Compound	Symmetry	System	Theory	Remark	Result
a-Si3N4 slab terminated by NH2 (4.3 nm⁻²) and NH (4.3 nm⁻²)	-	reaction N-H* + Hf(OtBu)4 → N-Hf(OtBu)3* + tBuOH (Hf(OtBu)4 = tetrakis(tert-butoxo)hafnium) at a full inhibitor layer of butanal (bound by butanal → C4H8O*; 0.9 per nm²), 1.16 nm² supercell, gas pressure 10 Pa	transition-state theory on r²SCAN+rVV10	not checked against measurements; an unconfirmed saddle; crowded by its periodic images; its edge-sharing tetrahedra may be unusually reactive; one patch of a glass that a learned potential made; the slab has a lower form; with estimated vibrations	Arrhenius activation energy of the reaction from the adsorbed state (250 °C) 0.54 eV; log10 of the prefactor of the reaction from the adsorbed state in s⁻¹ (250 °C) 9.9; log10 of the rate constant of the reaction from the adsorbed state in s⁻¹ (250 °C) 4.7
a shorted capacitor of wurtzite Al0.67Sc0.33N (0001) between V-ended VN(111) electrodes	-	8 cation planes thick, ordered alloy with zigzag chains of the rarer cation, rock-salt VN strained to fit the film, abrupt single-domain model	r²SCAN+rVV10	not checked against measurements; an electrode reconstructed	out-of-plane polarization in the film's middle as a share of the bulk's 104 %
gallium(III) arsenide	F-43m	ordered substitutional alloy with Sb occupying 1/8 of the As sites, neutral Ga8As7Sb supercell, space group F-43m, (111)[11-2] shear, all other stress components relaxed	PBEsol	not checked against measurements; earlier instabilities weren't tested	ideal shear strength (first peak of the true stress) 4.53 GPa; engineering shear strain at the peak stress 24.5 %; change in the ideal shear strength from the pure host's -10.3 %
wurtzite aluminium nitride	P6_3mc	germanium replacing nitrogen, total magnetic moment 0 μB for q = +5 and 1 μB for q = +4	DD-r²SCAN	one charge is never the lowest (negative U); an unsure charge correction	transition level above valence band (+5/+4) 1.86 eV; transition level below conduction band (+5/+4) 4.79 eV
AuCu3-type LaTl3	-	structure optimized with r2SCAN	r²SCAN	-	mean Fermi velocity 8.62 ×10⁵ m/s
elementary step CH3N* + * → CH3* + N* on θ-CuAl2(001) with Al termination	-	-	optB88-vdW//rev-vdW-DF2	the same calculation in rev-vdW-DF2 missed its lab check	activation barrier from the adsorbed reactant 1.69 eV
TaN-electrode MIM stack, TaN(001)/a-Al2O3/TaN(001)	-	at interface 2	LAK	one small model of the interface; the same calculation in HSE06 failed its lab check	electron barrier from the Fermi level to the oxide's CBM 0.61 eV
aqueous half-reaction [Ru(C5H7O2)(H2O)4]²⁺ + e⁻ ⇌ [Ru(C5H7O2)(H2O)4]⁺	-	ligand, in any protonation state: acetylacetonate	PBE0-D3(BJ)/SMD//B3LYP-D4 with 12 explicit outer waters	the method's mean absolute error on like measurements is 0.19 V	standard reduction potential vs SHE 0.00 V
gaseous CBrI2⁻	-	singlet, anion of: bromodiiodomethyl radical	ωB97X-D3(BJ)	-	C-Br distance 2.010 Å; C-I distance (center to ligand) 2.216 Å; Br-C-I angle 104 degrees; I-C-I angle 104 degrees
wurtzite-structure Al0.75Sc0.25N with 16.7% of its cation sites occupied by Ga	-	0 GPa, Al28Sc12Ga8N48 quasirandom supercell, single configuration	PBEsol	-	lattice constant a 3.232 Å; lattice constant c 5.050 Å
interstitial hydrogen in amorphous indium zinc oxide (In:Zn = 1:1)	-	-	DD-PBE0	a learned potential made the glass; not checked against measurements; in r2SCAN it would probably ionise first at some sites; a larger cell would probably lower r2SCAN's barrier at some sites	standard deviation over sites of the lowest single-hop barrier (charge -1, H moves among the metals) 0.35 eV
silicon-rich hydrogenated amorphous silicon nitride (SiN:H) with 13% H (modelled as Si52N56H16)	-	reaction Si-Si + HF → Si-F + H-Si of one molecule with one Si-Si bond, lowest found in a search over such bonds	PBE0-D3(BJ) on r²SCAN+rVV10 geometries	barely checked against measurements; the glass is a bond-switching model; probably about 0.2 eV too low, to judge by coupled cluster on molecules	transition-state energy (relative to the free gas and the empty glass) 0.35 eV
Ti-doped polar orthorhombic HfO2 (Pca2₁) with Ti on 18.8% of cation sites	-	unstressed, one Hf26Ti6O64 SQS, +P to −P along the lowest unconstrained path located, 32 f.u. switched	r²SCAN+rVV10	the saddle is unconfirmed	volume per cation site (at the transition state) 34.07 Å³; computed band gap (at the transition state) 3.60 eV
surface reaction SiCl3N(C(CH3)(NCH3))(CH3)(ads) → Me-amd(ads) + SiCl3(ads) on NiSi2(111) (Si termination)	-	Me-amd: N,N'-dimethylacetamidinate	r²SCAN+rVV10//rev-vdW-DF2	the same calculation in rev-vdW-DF2 missed its lab check; only an estimate, as no saddle converged	energy of the transition state relative to the gas-phase reactant 0.43 eV
gas-phase dissociative electron attachment e⁻ + Zr(NCO)(OMe)3 → Zr(NCO)(OMe)2 + OCH3⁻	-	-	ωB97M-V//ωB97X-D3(BJ)	not checked against measurements	thermochemical threshold energy at 0 K 3.42 eV
oxygen vacancy in amorphous gallium–zinc oxide (Ga:Zn atomic ratio 2:1)	-	N = 168 atoms, sample 3	r²SCAN + transition-state theory	a learned potential made the glass; not checked against measurements	log10 of the defect's diffusivity in cm²/s (charge +2, at 100 °C) -24.4; log10 of the defect's diffusivity in cm²/s (charge +2, at 200 °C) -19.4; log10 of the defect's diffusivity in cm²/s (charge +2, at 300 °C) -16.1; log10 of the defect's diffusivity in cm²/s (charge +2, at 400 °C) -13.8